Computed values

[perturbation theory (r2SCAN)] Cu₂BeGeS₄ (#82), temperature: 600, bands: hse06, carriers: electrons, doping: 19: ion-clamped dielectric constant passed to AMSET = 7.9
[perturbation theory (r2SCAN)] La₆WO₁₂ (#148): ion-clamped dielectric constant passed to AMSET = 4.4
[perturbation theory (r2SCAN)] Mg4ZnSe5 (I-4), temperature: 600, bands: hse06, carriers: electrons, doping: 19: ion-clamped dielectric constant passed to AMSET = 4.6
[perturbation theory (r2SCAN)] cubic K₂Sn₂O₃: ion-clamped dielectric constant passed to AMSET = 4.7